vdW-DF3-opt1 gives Cd substituting for Zn (next to 2 Au, 6 Mg and 2 Zn) in Mg3Au2Zn4 [C2/m] (1 in 16) a density of states within about 0.4 eV of the Fermi energy of 0.267 states/eV per atom. DFT (LDA) predicts that Pt2S2SeTe [Cm] (remark: doubtful: the average over energy may be far from the value at the Fermi level itself, and can even change the other way) has a density of states within about 0.4 eV of the Fermi energy of 0.236 states/eV per atom. DFT-PBEsol predicts that the neutral C vacancy in Ge7C [#160] (biaxial ε_∥ = -1.6% on (111), 32 atoms/cell) has a density of states within about 0.4 eV of the Fermi energy of 0.302 states/eV per atom. revTPSS predicts that Co3Si [#194] has a density of states within about 0.4 eV of the Fermi energy of 1.182 states/eV per atom. r2SCAN+SOC gives HfRu2FeC [#10] a density of states within about 0.4 eV of the Fermi energy of 0.430 states/eV per atom. rMS-RPBEl predicts that the neutral C interstitial in ScPtZn [#157] (supercell of 27 atoms) has a density of states within about 0.4 eV of the Fermi energy of 0.570 states/eV per atom. DFT-HSE06 predicts that ordered MnSi0.25Ge0.75 [#146] has a density of states within about 0.4 eV of the Fermi energy of 0.318 states/eV per atom, a spin polarization around the Fermi energy of -21.68 % and a maximum atom-resolved spin moment of 2.907 μ_B. OFR2 predicts that LaIrSb [#157] has a density of states within about 0.4 eV of the Fermi energy of 0.551 states/eV per atom. BEEF-vdW predicts that Al substituting for Co in D019 WCo3 [P63/mmc] (1 in 18) has a density of states within about 0.4 eV of the Fermi energy of 0.863 states/eV per atom, a spin polarization around the Fermi energy of -1.87 %, a total spin magnetic moment of the cell of 2.321 μ_B and a maximum atom-resolved spin moment of 0.319 μ_B. DFT-PBEsol gives Y6Zn5Al [#65] a density of states within about 0.4 eV of the Fermi energy of 0.845 states/eV per atom. DFT-PBEsol predicts that a Cd-for-Al substitution in Ti5ZnAl2 [#12] (1 out of 8) (remark: doubtful: it relaxed to a cell whose proportions differ from the given one's by over 8%) has a density of states within about 0.4 eV of the Fermi energy of 1.005 states/eV per atom. DFT-PBEsol gives a Se-for-As substitution (next to 2 Cu and 2 Ge) in CuGe2As3 [#8] (1 out of 15) a density of states within about 0.4 eV of the Fermi energy of 0.193 states/eV per atom.